DFT results

Task: estimate the rev-vdW-DF2 result for a two-dimensional (2D) nanosheet of Mg2SeI2 [#166] (1L).
Answer: ionisation energy 6.3 eV

Q: What does r2SCAN give for Sn substituting for V in scheelite-type LuVO4 [I41/a] (1 in 4)?
A: The lattice parameter a is 5.048 Å, the length of lattice vector c is 10.95 Å, the average bond length at the dopant site (4 nearest neighbors) is 1.954 Å and the volumetric strain based on volume per atom is 2.743 %.

Q: What does PBEsol+DMFT give for Mn7Fe9 [#221]?
A: The largest screened d-shell local moment in the paramagnetic phase is 1.968 μ_B and the largest equal-time local magnetic moment of any d shell is 2.685 μ_B.

Task: estimate the PBEsol+DMFT result for CaFe2BiO6 [#146].
Answer: largest screened d-shell local moment in the paramagnetic phase 4.226 μ_B and largest equal-time local magnetic moment of any d shell 4.324 μ_B

Q: What does r2SCAN+D3(BJ) give for a two-dimensional (2D) nanosheet of 4H-silver iodide (3-layer slab)?
A: The direction-averaged hole mass mh (harmonic mean) is 0.556 m0.

Task: estimate the rVV10 result for a two-dimensional (2D) nanosheet of ordered HfSSe0.6Te0.4 [#8] (1L).
Answer: cleaving energy 0.4 J/m²

Task: estimate the PBEsol result for V_Zr[0] (3-fold site) in Zr4GaC3 [#194] (simulation box of 48 atoms).
Answer: density of electronic states g(E) within roughly 0.4 eV on either side of the Fermi level 0.290 states/eV per atom

Task: estimate the r2SCAN result for the (010) surface of Na3SbCo2O6 [C2/m] (4.5 Å film).
Answer: largest on-site spin moment 2.472 μ_B

Q: What does mBEEF give for a neutral Ti-on-Ag antisite in Ti3Ag2 [I4/mmm] (25-atom cell, Ag-rich) (remark: doubtful: it includes the strain energy of another functional's geometry)?
A: The E_form is 0.9 eV.

Q: What does SG4 give for CaZn2AlSn [#22]?
A: The volume per atom is 20 Å³ per atom.

Q: What does r2SCAN give for SrIr2As2 [I4/mmm]?
A: The volume per atom is 20 Å³ per atom.

Q: What does HSE06 give for Ga_Cd (site 2 of 2) in Mg3Cd2HgS6 [#8] (1/6 substitution)?
A: The calculated maximum bandgap in the neighbourhood of the Fermi energy is 2.269 eV and the calculated HOMO-LUMO gap is 0.000 eV.